Calculated properties

[PBEsol on HSE06 geometries] diamond cubic Si in Fd-3m, Ge_Si-Si_i complex, charge -1, spin 1/2, about Cs symmetry, nucleus: Si with 4 Si at 2.35 to 2.37 Å, 5.24 Å from the atom with the most spin, mean of 2 alike (remark: probably depends on the cell's size; sensitive to the k-mesh): local spin population from Voronoi analysis = 0.016 electrons